Q: What does DFT (PBE) give for 1T-HfSe2 (space group P-3m1) (+1.2% shear strain between [11-20] and [0001]) (remark: doubtful: the gap is so narrow that the bands may be inverted)?
A: The direction-averaged hole mass mh (harmonic mean) is 0.361 m_0.

Task: estimate the DFT-LDA result for monoclinic Cd₄SbB₃O₁₀ (space group Cm, #8) ((010) plane strained biaxially by -1%).
Answer: calculated band gap 1.65 eV